DFT results

ZrNb₂MoN₄ [P2/m] by PET-OMat-S (machine-learned potential) → lowest optical phonon frequency at Γ (imaginary shown as negative) -89.27 1/cm
YSi2 [P6/mmm], +3% biaxial strain in the (0001) plane, other dimensions held by GGA-PBEsol → lowest optical phonon frequency at Γ (imaginary shown as negative) 145.5 1/cm